r2SCAN+rVV10 gives the reaction Ta(NMe2)5 → Ta(NMe2)4* + NMe2* (Ta(NMe2)5 = pentakis(dimethylamido)tantalum) at a full inhibitor layer of butanethiol (bound by BuSH → C4H9* + S* + ½ H2; 2.7 per nm²) on bare W(110) surface (1.48 nm² periodic slab model) (remark: an unconfirmed saddle; the inhibitors move aside, over an unknown barrier) a Bader charge of the reacting W atom at the transition state of 0.38 e, a Bader charge of the reacting Ta atom at the transition state of 2.54 e and a Bader charge of the reacting N atom at the transition state of -1.15 e.